DFT results

| Compound | Space group | System | Method | Remark | Result |
|---|---|---|---|---|---|
| Ca2BiGaO6 | P21/c | Bi on Ga's site, in equilibrium with the phases into which the crystal would decompose | r²SCAN with HSE06 band edges | further charges may be stable | formation energy with Fermi level at valence band top (charge +1) -1.04 eV |
| BaZnF₄ (barium zinc fluoride) | Cmc2₁ | Li_Zn center, defect formation energy minimized over growth conditions | r²SCAN with HSE06 band edges | further charges may be stable | formation energy with Fermi level at valence band top (charge 0) 0.48 eV |
| Ca2Ta2O7 | C2/m | interstitial O, in the growth that favours it most | r²SCAN with HSE06 band edges | - | formation energy with Fermi level at valence band top (charge +2) 0.53 eV |
| Ca₂LaNbO₆ (calcium lanthanum niobium oxide) | Pc | Ti_Nb center, defect formation energy minimized over growth conditions | r²SCAN with HSE06 band edges | - | formation energy with Fermi level at valence band top (charge 0) 1.48 eV; formation energy with Fermi level at valence band top (charge -1) 2.66 eV |
| Sr₂NbN₃ (strontium niobium nitride) | C2/c | Nbᵢ center, defect formation energy minimized over growth conditions | r²SCAN with HSE06 band edges | - | formation energy with Fermi level at valence band top (charge +5) -4.95 eV; formation energy with Fermi level at valence band top (charge +4) -3.37 eV; formation energy with Fermi level at valence band top (charge +3) -2.28 eV; formation energy with Fermi level at valence band top (charge +2) -0.68 eV; formation energy with Fermi level at valence band top (charge +1) 1.32 eV; formation energy with Fermi level at valence band top (charge 0) 3.70 eV |
| Bi₆SeO₁₂ | R3̄ | Sn_Bi center, assuming phase equilibrium with the bulk decomposition products | r²SCAN with HSE06 band edges | - | formation energy with Fermi level at valence band top (charge +1) -0.23 eV |
| La2CuGaSe5 | Cmc21 | Gd on La's site, site 4a at 0 0.12 0, in the growth that favours it most | r²SCAN+rVV10 with HSE06 band edges | - | formation energy with Fermi level at valence band top (charge 0) 0.25 eV |
| Ca₂Zr₃O₈ (calcium zirconium oxide) | C2/m | Nb_Zr center, Wyckoff position 4h (0, 0.26, 0.5), at the chemical potential limit most favourable to the defect | r²SCAN with HSE06 band edges | - | formation energy with Fermi level at valence band top (charge +1) -3.88 eV; formation energy with Fermi level at valence band top (charge 0) 0.51 eV; formation energy with Fermi level at valence band top (charge -1) 5.35 eV; formation energy with Fermi level at valence band top (charge -2) 10.69 eV; formation energy with Fermi level at valence band top (charge -3) 16.71 eV |
| HgCdTe₂ (mercury cadmium telluride) | Pmn2₁ | Mn_Cd center, defect formation energy minimized over growth conditions | r²SCAN+rVV10 with HSE06 band edges | - | formation energy with Fermi level at valence band top (charge 0) 0.06 eV |
| Ca₂HfZrO₆ (calcium hafnium zirconium oxide) | P2₁/c | Nb_Hf center, defect formation energy minimized over growth conditions | r²SCAN with HSE06 band edges | further charges may be stable | formation energy with Fermi level at valence band top (charge +1) -3.95 eV; formation energy with Fermi level at valence band top (charge 0) 0.63 eV; formation energy with Fermi level at valence band top (charge -1) 5.55 eV; formation energy with Fermi level at valence band top (charge -2) 11.00 eV; formation energy with Fermi level at valence band top (charge -3) 17.53 eV |
| alpha-vanadium pentoxide | - | Nb_V center, defect formation energy minimized over growth conditions | r²SCAN+rVV10 with HSE06 band edges | further charges may be stable | formation energy with Fermi level at valence band top (charge +4) -1.46 eV; formation energy with Fermi level at valence band top (charge +3) -1.90 eV; formation energy with Fermi level at valence band top (charge +2) -1.03 eV; formation energy with Fermi level at valence band top (charge 0) 0.71 eV |
| γ-tungsten trioxide | - | Sb_W center, 4e site, x = 0.03, y = 0.03, z = 0.28, in the growth limit that most favours the defect | r²SCAN with HSE06 band edges | - | formation energy with Fermi level at valence band top (charge 0) 2.17 eV; formation energy with Fermi level at valence band top (charge -1) 3.08 eV |
| MgCd₇Te₈ (magnesium cadmium telluride) | F4̄3m | Cdᵢ center, defect formation energy minimized over growth conditions | r²SCAN+rVV10 with HSE06 band edges | further charges may be stable | formation energy with Fermi level at valence band top (charge +2) -0.88 eV; formation energy with Fermi level at valence band top (charge +1) 0.62 eV; formation energy with Fermi level at valence band top (charge 0) 1.97 eV |
| Mg3TeO6 | R-3 | interstitial O, in the growth that favours it most | r²SCAN with HSE06 band edges | - | formation energy with Fermi level at valence band top (charge +2) 1.36 eV; formation energy with Fermi level at valence band top (charge +1) 1.96 eV |
| Ba₂PtZrO₆ (barium platinum zirconium oxide) | Fm3̄m | Nb_Zr center, defect formation energy minimized over growth conditions | r²SCAN with HSE06 band edges | further charges may be stable | formation energy with Fermi level at valence band top (charge +1) -1.14 eV; formation energy with Fermi level at valence band top (charge 0) 1.23 eV |
| Li₈Nb₂O₉ (lithium niobium oxide) | P1̄ | Nb_Li center, 2i, frac. coords. 0.29 0.63 0.05, growth conditions minimizing the defect's E_form | r²SCAN with HSE06 band edges | further charges may be stable | formation energy with Fermi level at valence band top (charge +3) -9.53 eV; formation energy with Fermi level at valence band top (charge +2) -6.26 eV; formation energy with Fermi level at valence band top (charge +1) -2.16 eV; formation energy with Fermi level at valence band top (charge 0) 1.95 eV; formation energy with Fermi level at valence band top (charge -1) 6.67 eV; formation energy with Fermi level at valence band top (charge -2) 11.53 eV |
| Hf₃N₄ (hafnium(IV) nitride) | C2/m | Nb_Hf center, 4i, frac. coords. 0.23 0 0.73, growth conditions minimizing the defect's E_form | r²SCAN with HSE06 band edges | further charges may be stable | formation energy with Fermi level at valence band top (charge +1) -1.36 eV; formation energy with Fermi level at valence band top (charge 0) 0.52 eV |
| MgZrN₂ (magnesium zirconium nitride) | I4₁/amd | Nb_Zr center, defect formation energy minimized over growth conditions | r²SCAN with HSE06 band edges | - | formation energy with Fermi level at valence band top (charge +1) -1.38 eV; formation energy with Fermi level at valence band top (charge 0) 0.22 eV |
| Aurivillius-phase strontium bismuth niobate | Cmc2₁ | W_Nb center, defect formation energy minimized over growth conditions | r²SCAN with HSE06 band edges | - | formation energy with Fermi level at valence band top (charge +1) -2.44 eV |
| KNaLaNbO5 | P4/nmm | Na vacancy, in the growth that favours it most | r²SCAN with HSE06 band edges | - | formation energy with Fermi level at valence band top (charge +2) 0.15 eV |
| MgGeN₂ (magnesium germanium nitride) | I4̄2d | Gd_Mg center, assuming phase equilibrium with the bulk decomposition products | r²SCAN with HSE06 band edges | - | formation energy with Fermi level at valence band top (charge +1) -0.65 eV; formation energy with Fermi level at valence band top (charge 0) 3.26 eV |
| Sr₃P₆O₆N₈ | P3̄ | Nᵢ center, assuming phase equilibrium with the bulk decomposition products | r²SCAN with HSE06 band edges | further charges may be stable | formation energy with Fermi level at valence band top (charge +3) 1.69 eV; formation energy with Fermi level at valence band top (charge +2) 2.33 eV |
| In₂Ag₂TeSe₃ | C2 | Gd_Ag center, defect formation energy minimized over growth conditions | r²SCAN+rVV10 with HSE06 band edges | further charges may be stable | formation energy with Fermi level at valence band top (charge +2) 0.71 eV; formation energy with Fermi level at valence band top (charge +1) 1.59 eV; formation energy with Fermi level at valence band top (charge 0) 2.50 eV |
| rutile germanium dioxide | - | Cl_O center, defect formation energy minimized over growth conditions | r²SCAN with HSE06 band edges | further charges may be stable | formation energy with Fermi level at valence band top (charge +1) 1.06 eV |